Simulation summary

Calculations on the reaction NH3(g) + CH3* → NH2* + CH4(g) (exchange with a surface group; the molecule's H atom bonds to the surface group's C atom, and the rest of the molecule stays on the surface) at a surface B atom next to Ga on H-precovered GaN(0001), reaction site excepted (θ_H = 0.75 ML, neighbouring Ga site occupied by H, cell area 1.05 nm²) with HSE06-D3(BJ)//r²SCAN+rVV10 (remark: not checked against measurements) yield an adsorption energy of the reactant before it reacts (negative values mean binding) of -1.92 eV, an energy change on going from the separated reactants to the separated products of -0.86 eV, a reaction energy from separated reactants to adsorbed products, before desorption of -1.07 eV and a desorption energy of the gas-phase product of 0.22 eV.

With transition-state theory on rev-vdW-DF2//r²SCAN+rVV10, we obtain for the reaction [C2F3O2]* + Mo(CO)6 → [C2F3O2]Mo(CO)5* + CO at a full inhibitor layer of CF3COOH (bound by CF3COOH + OH* → C2O2F3* + H2O; 3.6 per nm²) on amorphous Al2O3 with 7.2×10¹⁴ OH/cm² (surface cell area 1.11 nm², p = 10 Pa) (remark: not checked against measurements; an unconfirmed saddle; one patch of a glass that a learned potential made; the separated products may be too high; the slab has a lower form; with estimated vibrations) a common logarithm of the net per-site reaction rate in s⁻¹ at 150 °C, competition from other reactions ignored of -14.8, a common logarithm of the net per-site reaction rate in s⁻¹ at 250 °C, competition from other reactions ignored of -11.9 and a common logarithm of the net per-site reaction rate in s⁻¹ at 350 °C, competition from other reactions ignored of -10.0.